DFT results

crystal & symmetry & system & functional & remark & result \\
\hline
fluorinated monoclinic HfO2(-111), with 18.3 F per nm² & - & recoil ejection of HfF from the surface, kick along the outward normal to the group HfF as a whole with ligands that it shared with its neighbours, which has 4 Hf-O, 3 Hf-F and 1 F-Hf bonds to the surface and whose Hf lies 2.72 Å below the highest atom, 1.31 nm² cell at 0 K, one trajectory after a recoil of 22.25 eV, the departing fragment being the kicked atoms with any ligands that hung on them, less any that have broken away & r2SCAN molecular dynamics & may be off, as the trajectory didn't conserve energy well & sphere-projected magnetic moment of the leaving fragment at 247.39 fs 0.00 μB; sphere-projected magnetic moment of the leaving fragment at 285.38 fs 0.00 μB; sphere-projected magnetic moment of the leaving fragment at 327 fs 0.00 μB; sphere-projected magnetic moment of the leaving fragment at 367.49 fs 0.00 μB \\
Si & Fd-3m & O on Si's site at the perfect 60° dislocation, Burgers vector 1/2⟨110⟩, line along ⟨110⟩, glide plane (111), core structure: glide set, with a 5/7 ring and its core atoms paired along the line, one defect per 15.4 Å of line & HSE06 on r2SCAN geometries & the same calculation in r2SCAN missed its lab check & E$_{b}$ to the dislocation (E$_{b}$ > 0 attractive), E$_{F}$ − E$_{VBM}$ = 0.23 eV 3.12 eV; E$_{b}$ to the dislocation (E$_{b}$ > 0 attractive), E$_{F}$ − E$_{VBM}$ = 0.73 eV 3.12 eV \\
Br/Cu(110) at a coverage of 1.4 atoms/nm² & - & recoil ejection of Br from the surface, Br recoil perpendicular to and away from the surface, outermost site, 2 Br–Cu surface bonds, cell area 0.72 nm², 0 K & r2SCAN molecular dynamics & this method missed its lab check on differences between elements' cohesive energies; the fragment may still share charge with the slab where its flight was stopped & E$_{th}$ for recoil ejection 3.72 eV; E$_{th}$(recoil)/E$_{removal}$(frozen atoms) 1.08 \\
Al(CH3CH(CH2)CH3)2Cp adsorbed on Al-terminated D023-ZrAl3(110) & - & - & rev-vdW-DF2 & some starts fell apart, so it may be short-lived & shortest adsorbate-surface Al-Al bond length 2.88 Å; minimum adsorbate–surface Al–Zr distance 3.10 Å; minimum adsorbate–surface C–Al distance 2.33 Å; longest Al–C bond in the adsorbed species 2.51 Å; longest carbon-carbon bond length in the adsorbate 1.55 Å \\
SiH$_{4}$(a) → SiH$_{3}$(a) + H(a) on Ti$_{5}$Si$_{3}$(0001)-Si/Ti & - & - & rev-vdW-DF2 & this method missed its lab check; the program warned about an electronic state; it probably has a faster way to split & activation barrier relative to the adsorbed reactant 0.42 eV; E$_{TS}$ − E(gas-phase reactant) -1.98 eV \\
α-cristobalite SiO$_{2}$(101) surface with 4.9 single silanol groups per nm² & - & surface O atom (bonded to Si, and to W of the adsorbate; 0.4 Å below the adsorbate-free surface's top heavy atom) beside the adsorbed product of the step O-W(NtBu)2(NMe2)* + O3 → O-W(NtBu)2(NMeCH2-OOOH)* (earlier: W(NtBu)2(NMe2)2 binds at O-H and loses NMe2 as HNMe2), θ = 0.61 nm⁻² & r2SCAN+rVV10 & the product may have lower forms & r(O-Si) 1.61 Å; interatomic distance of the O-W bond (substrate to adsorbate) 1.90 Å \\
4H-SiC & - & Rh interstitial, 4H polytype, charge 0, spin 1/2, about C1 symmetry, nucleus: Si with 4 C at 1.85 to 2.01 Å and 1 Rh at 2.30 Å, 1.93 Å from the atom with the most spin & PBEsol on HSE06 geometries & - & N↑ − N↓ in the atom's Voronoi cell 0.004 electrons \\
adsorbate-free Pt (111) facet & - & surface Pt atom (bonded to 9 Pt, and to C of the adsorbate; 0.2 Å above the adsorbate-free surface's top heavy atom; one of 2 alike) beside reacted GaMe3 (split into CH3Ga (on Pt) and 2 × CH3 (on Pt)), θ = 0.94 nm⁻² & RPBE ΔSCF on r2SCAN+rVV10 geometries & its lab check passed, but had no case like this; other products may be lower & Pt 4f7/2 core-level binding energy (CLBE, Fermi-level reference, aligned to one measured peak) 71.44 eV; Pt 4f7/2 core-level shift with respect to the substrate line 0.38 eV \\
amorphous InGaZnO$_{4}$ with 6.9 OH/nm² & - & band of the bend of OH bonded to Ga and In (the 4th highest in wavenumber of 4 such; 2 modes per cell) at the reacting site after the step O-H* + WF6 → O-WF5* + HF, cell covering 1.2 square nanometres & PBEsol & such values missed their lab check in r2SCAN+rVV10; one small patch, and a learned potential made the glass; the product may have lower forms & harmonic vibrational frequency (intensity-weighted average) 476 cm^-1 \\
hydroxylated α-Al$_{2}$O$_{3}$(0001) (15.3 bridging OH/nm²) & - & Nb atom (bonded to 5 Cl, and to O of the surface) of intact adsorbed NbCl5, θ = 0.73 nm⁻² & HSE06 ΔSCF on r2SCAN+rVV10 geometries & not checked against measurements; a bond of the surface opens; less sure, as electrons probably drifted into a level that the hole pulls down; less sure for a transition metal in a compound & XPS chemical shift of Nb 3d5/2 vs. Nb bonded to 5 Cl in NbCl$_{5}$(g) -2.44 eV \\
amorphous ternary oxide containing indium and zinc in a mole ratio of 2 to 1 & - & O atom (bonded to 4 In; 2.71 Å from the defect) at an O vacancy (charge +2; the missing O was bonded to 3 In; nearest metals In at 2.4 Å, In at 2.5 Å, Zn at 2.8 Å, In at 3.2 Å and In at 3.4 Å) & r2SCAN & such values missed their lab check; a learned potential made the glass & ¹⁷O C_Q 1.95 MHz; electric-field-gradient (EFG) asymmetry η 0.83 \\
ML WS$_{2}$ & - & one impact of a neutral 5 eV Cl atom, impacting along the normal, in-plane distances 0.49 Å from the uppermost S and 1.42 Å from W 1.6 Å below the top, at 0 K & RPBE molecular dynamics & not checked against measurements; one trajectory, not a mean & residual broken-bond count in the slab 0.00 \\